CuAlOTe (space group P4/nmm, tetragonal); DFT-r2SCAN; 1/α at 30.4 nm (TDDFT): 31.6 nm; 1/α at 58.4 nm (TDDFT): 14.8 nm; R(30.4 nm) from TDDFT: 0.28 %; R(58.4 nm) from TDDFT: 7.2 %
Li2RuO3 (space group C2/m); DFT-r2SCAN; 1/α at 30.4 nm (TDDFT): 16.0 nm; 1/α at 58.4 nm (TDDFT): 5.8 nm; R(30.4 nm) from TDDFT: 1.31 %; R(58.4 nm) from TDDFT: 17.9 %
Ag$_2$FeGeS$_4$ (space group Pmn2$_1$, orthorhombic); DFT-r2SCAN; 1/α at 30.4 nm (TDDFT): 33.3 nm; 1/α at 58.4 nm (TDDFT): 15.9 nm; R(30.4 nm) from TDDFT: 0.27 %; R(58.4 nm) from TDDFT: 6.6 %
CoFeS4 (space group P21/c); DFT-r2SCAN; 1/α at 30.4 nm (TDDFT): 50.5 nm; 1/α at 58.4 nm (TDDFT): 7.1 nm; R(30.4 nm) from TDDFT: 0.60 %; R(58.4 nm) from TDDFT: 33.3 %
double perovskite La$_2$CoIrO$_6$; DFT-r2SCAN; 1/α at 30.4 nm (TDDFT): 14.1 nm; 1/α at 58.4 nm (TDDFT): 7.2 nm; R(30.4 nm) from TDDFT: 2.42 %; R(58.4 nm) from TDDFT: 8.7 %
HfNbC$_2$ (space group R$\bar{3}$m, rhombohedral); DFT-r2SCAN; 1/α at 30.4 nm (TDDFT): 6.7 nm; 1/α at 58.4 nm (TDDFT): 6.7 nm; R(30.4 nm) from TDDFT: 3.21 %; R(58.4 nm) from TDDFT: 32.2 %
Mn2Ge (space group P63/mmc); DFT-r2SCAN; 1/α at 30.4 nm (TDDFT): 31.3 nm; 1/α at 58.4 nm (TDDFT): 16.9 nm; R(30.4 nm) from TDDFT: 0.22 %; R(58.4 nm) from TDDFT: 8.4 %
RhSi (space group Pnma); DFT-r2SCAN; 1/α at 30.4 nm (TDDFT): 18.5 nm; 1/α at 58.4 nm (TDDFT): 8.9 nm; R(30.4 nm) from TDDFT: 0.85 %; R(58.4 nm) from TDDFT: 23.0 %
Al$_2$Si$_2$O$_7$ (space group C2/c, monoclinic); DFT-r2SCAN; 1/α at 30.4 nm (TDDFT): 20.9 nm; 1/α at 58.4 nm (TDDFT): 5.7 nm; R(30.4 nm) from TDDFT: 0.92 %; R(58.4 nm) from TDDFT: 18.7 %
beta-USi2 (space group P6/mmm); DFT-r2SCAN; 1/α at 30.4 nm (TDDFT): 21.0 nm; 1/α at 58.4 nm (TDDFT): 22.2 nm; R(30.4 nm) from TDDFT: 0.94 %; R(58.4 nm) from TDDFT: 4.17 %
rock-salt RaSe (space group Fm$\bar{3}$m, cubic); DFT-r2SCAN; 1/α at 30.4 nm (TDDFT): 97.2 nm; 1/α at 58.4 nm (TDDFT): 9.4 nm; R(30.4 nm) from TDDFT: 0.18 %; R(58.4 nm) from TDDFT: 10.8 %